RPBE ΔSCF on r2SCAN+rVV10 geometries gives a Br atom (bonded to Hf, and to Ru of the surface; one of 2 alike) of intact adsorbed HfBr4 on bare Ru(0001) (coverage 0.99 per nm²) (remark: not checked against measurements) a core-level Br 3d5/2 binding-energy shift (relative to Br bonded to Hf in gaseous HfBr4, after adding the adsorbate-free surface's work function) of -1.91 eV.
PBEsol ΔSCF on r2SCAN+rVV10 geometries gives a Br atom (bonded to Al; accepting an H bond from O; one of 2 alike) of intact adsorbed AlBr3 on (101) surface of α-cristobalite SiO2 with a single-silanol density of 4.9 nm⁻² (surface coverage 0.61 nm⁻²) (remark: not checked against measurements) a core-level Br 3d5/2 binding-energy shift (relative to Br bonded to Al in gaseous AlBr3) of -1.25 eV.
PBEsol ΔSCF on r2SCAN+rVV10 geometries gives a Br atom (in Br3Si; bonded to Si, and to Al of the surface; one of 3 alike) of reacted SiBr4 (split into Br3Si (on Al and O) and Br (on Al)) on clean α-Al2O3(0001) slab (surface coverage 0.73 nm⁻²) (remark: not checked against measurements; other products may be lower) a core-level Br 3d5/2 binding-energy shift (relative to Br bonded to Si in gaseous SiBr4) of -1.34 eV.
r2SCAN ΔSCF on r2SCAN+rVV10 geometries gives a Br atom (in Br3Si; bonded to Si, and to Cu of the surface; one of 2 alike) of reacted SiBr4 (split into Br3Si (on Cu) and Br (on Cu)) on bare Cu(111) surface (surface coverage 1.14 nm⁻²) (remark: not checked against measurements; other products may be lower) a core-level Br 3d5/2 binding-energy shift (relative to Br bonded to Si in gaseous SiBr4, after adding the adsorbate-free surface's work function) of -2.65 eV, an initial-state part of the Br 3d5/2 shift (relative to Br bonded to Si in gaseous SiBr4, after adding the adsorbate-free surface's work function) of -0.02 eV and a final-state (screening) part of the Br 3d5/2 shift (relative to Br bonded to Si in gaseous SiBr4, after adding the adsorbate-free surface's work function) of -2.63 eV.